Calculated properties

Co4Ni in Immm, (001) surface, 18.3 Å film; MEAM (force field); surface energy 1.91 J/m^2
(100)-oriented tetragonal Cs3O4Re surface in I-42m, 6.7 Å film; HSE06 hybrid DFT; electron affinity χ 1.20 eV
ZnGeN2 in R3m, (11-20) surface, 4.8 Å film; DFT-LDA (remark: doubtful: it includes the strain energy of another functional's geometry); surface energy 1.63 J/m^2
MnPtCuAl in F-43m; DFT (PBEsol); average volume per atom 13.5 A^3/atom
rhombohedral LaRbSe2 in R-3m; HSE06 hybrid DFT; calculated electronic band gap 3.04 eV
rhombohedral AgGaZn2 in R3m, Zn-site In (In_{Zn}) (site 1 of 2), 25% In; rMS-RPBEl; electronic density of states near the Fermi level (within about 0.4 eV) 0.294 states/eV per atom
Na2TiF6 in P-31m, neutral F vacancy, 27-atom cell, from the pure elements; r2SCAN+D3(BJ)-ATM; energy of formation 5.56 eV
tetragonal MgSn9Y2 in P4/mmm, neutral O interstitial (O_{i}), 24-atom cell; DFT (PBEsol); electronic density of states near the Fermi level (within about 0.4 eV) 0.467 states/eV per atom
trigonal Hf6NiTe2 in P31m, neutral Ni antisite on the Hf site (Ni_{Hf}) (14-fold site), 27-atom cell; r2SCAN meta-GGA; maximum atomic displacement in the host lattice 0.095 angstrom
monoclinic GeI2Sr4Te in P2/m, neutral native I interstitial (I_{i}), 32-atom cell, from the pure elements; r2SCAN+rVV10; energy of formation -1.38 eV
monoclinic NbO4V in P2/c; vdW-DF2; calculated HOMO-LUMO gap 0.000 eV
CdHgS2, (100)-oriented slab, about 10 Å thick ({110} on the underlying cubic axes), with Te for the outermost S; HSE06 hybrid DFT; E_vac − E_VBM 5.23 eV
(100)-oriented tetragonal HgS3Sn2 surface in I4/mmm, 5.9 Å film; HSE06 hybrid DFT; work function φ 4.55 eV
orthorhombic Cd6Fe in Cmcm; mBEEF; total magnetic moment per atom 0.35 μ_B/atom
orthorhombic copper silver sulfide (AgCuS) in Pnma, (100) surface, 4.0 Å film; r2SCAN+D3(BJ)-ATM; surface energy 0.83 J/m^2
orthorhombic Pd4Sb4Sr3 in Immm, neutral Sb vacancy (V_{Sb}) (5-fold site), 33-atom cell; HISS; electronic density of states near the Fermi level (within about 0.4 eV) 0.375 states/eV per atom